Calculated properties

r2SCAN run on IrNi4Fe3 (C2/m), 193Ir Mössbauer effect finished: quadrupole splitting (Ir) = 0.83 mm/s, field gradient Vzz (Ir) = 4.99 ×10²¹ V/m², field gradient's asymmetry (Ir) = 0.68
r2SCAN run on SnPt2Pd2 (C2/m) finished: field gradient Vzz (Pt) = 7.78 ×10²¹ V/m², field gradient's asymmetry (Pt) = 0.93
r2SCAN run on IrCoV (P6_3/mmc), 193Ir Mössbauer effect finished: quadrupole splitting (Ir) = -2.32 mm/s, field gradient Vzz (Ir) = -15.1 ×10²¹ V/m², field gradient's asymmetry (Ir) = 0.00
r²SCAN+SOC run on MnCrZr (Imma) finished: orbital moments (spins along a, Mn) = 0.005 μB, orbital moments (spins along b, Zr) = -0.007 μB, orbital moments (spins along b, Mn) = 0.003 μB
GW (G0W0@r²SCAN) run on VTaO4 (I4_1md) finished: calculated band gap = 1.16 eV
r2SCAN run on Hg4CdF12 (I4/mmm) finished: field gradient Vzz (Hg) = -8.85 ×10²¹ V/m², field gradient's asymmetry (Hg) = 0.26, quadrupole coupling size (Hg) = 82.8 MHz, highest NQR line (Hg) = 41.9 MHz
r²SCAN+SOC run on In2Ir2CoFeTi2 (P-4m2) finished: orbital moments (spins along c, Fe) = 0.082 μB, orbital moments (spins along c, Co) = 0.043 μB, orbital moments (spins along [110], Fe) = 0.081 μB, orbital moments (spins along [110], Co) = 0.044 μB
r²SCAN+SOC run on Co2Zr2Si (Cmmm) finished: orbital moments (spins along c, Zr) = -0.007 μB, orbital moments (spins along b, Zr) = -0.008 μB
r2SCAN run on AlCuIrCa2 (Imm2) finished: quadrupole coupling size (Ir) = 438 MHz, highest NQR line (Ir) = 234 MHz
r²SCAN with HSE06 band edges run on α-germanium, F at an interstitial site, in the growth that favours it most finished: formation energy with Fermi level at valence band top (charge +1) = 1.52 eV
r2SCAN run on Ni3Ir2Pt2 (C2/m) finished: field gradient Vzz (Ir) = -2.40 ×10²¹ V/m², field gradient's asymmetry (Ir) = 0.42, quadrupole coupling size (Ir) = 47.4 MHz, highest NQR line (Ir) = 24.4 MHz, field gradient Vzz (Pt) = 2.48 ×10²¹ V/m², field gradient's asymmetry (Pt) = 0.03
HSE06 run on HfRhBa2O6 (Fm-3m) finished: calculated band gap = 0.57 eV
r2SCAN run on amorphous Zr52Ni38Mg10 (remark: a learned potential made the glass; the density missed its lab check) finished: mean coordination by solid-angle shells = 12.190, mean bond length by solid-angle shells = 2.939 Å
r²SCAN with HSE06 band edges run on orthorhombic Ba2SiO4 (Pnma), Cl on O's site, site 4c at 0.19 0.25 0.43, in the growth that favours it most (remark: further charges may be stable) finished: formation energy with Fermi level at valence band top (charge +1) = -1.31 eV
r2SCAN run on ordered Ba0.5Sr1.5Zn (C2/m) finished: plasma frequency = 1.68 eV, rms Fermi velocity = 2.63 ×10⁵ m/s, resistivity times mean free path = 58.5 ×10⁻¹⁶ Ω m², lowest plasma frequency = 0.83 eV, highest plasma frequency = 2.56 eV, resistivity times mean free path along best axis = 30.2 ×10⁻¹⁶ Ω m²
r2SCAN run on Ba6AuP (P-31c) finished: quadrupole coupling size (Au) = 17.6 MHz, highest NQR line (Au) = 8.78 MHz, field gradient Vzz (P) = -0.61 ×10²¹ V/m²